First-principles data

| Compound | Symmetry | Case | Functional | Remark | e²qQ/h of ²⁷Al [MHz] | Voronoi spin population of the atom [electrons] |
|---|---|---|---|---|---|---|
| alpha-Al2O3 | R-3c | C on Al's site next to a vacancy of Al, charge 0, spin 1, about C1 symmetry, nucleus: Al with 6 O at 1.84 to 1.98 Å, 1.87 Å from the atom with the most spin | r²SCAN on HSE06 geometries | the ground state is unsure | -2.51 | -0.007 |
| wurtzite AlN | P63mc | interstitial N, charge +1, spin 1, about Cs symmetry, nucleus: Al with 4 N at 1.87 to 1.90 Å, 4.46 Å from the atom with the most spin, mean of 2 alike | DD-PBE0 on HSE06 geometries | - | -2.79 | 0.003 |